Computed values

- KTlI2 (R3m), +1.5% uniaxial strain along [11-20]: r2SCAN+SOC elastic strain energy 0.305 meV atom⁻¹, σ (uniaxial, tension positive) 0.147 GPa
- PtSnS2TeSe (C2/m): r2SCAN+D3(BJ) E_f -0.48 eV/atom
- Pb2SSe (I4_1/amd): SevenNet-l3i5 (machine-learned potential) lowest zone-centre optic mode frequency (negative when imaginary) -30.01 cm⁻¹
- La3CdO (Pm-3m): SG4 bulk modulus B_0 68 GPa